## single palladium adatom on the fluorine-terminated (111) surface of silicon (one fluorine atom per top-layer atom)
r2SCAN+rVV10 results
remark: the saddle lies beneath the surface; an idealized termination
shortest distance to an Si atom at the transition state of the lowest-barrier hop: 2.35 Å
height above the topmost atom of the clean surface at the saddle point of the lowest-barrier hop: -3.54 Å
absolute Hirshfeld spin moment of the adatom at the saddle point of the easiest hop: 0.00 Bohr magnetons

## a single Na adatom on bare NiSi(010), in the setting Pnma, whose b is the shortest axis
r2SCAN+rVV10 results
remark: the thin slab distorts; the surface is metastable, as it has a lower form
shortest distance to an Si atom at the transition state of the lowest-barrier hop: 2.90 Å
height above the topmost atom of the clean surface at the saddle point of the lowest-barrier hop: 2.30 Å
QTAIM (Bader) charge at the saddle point of the lowest-barrier hop: 0.84 e
absolute Hirshfeld spin moment of the adatom at the saddle point of the easiest hop: 0.00 Bohr magnetons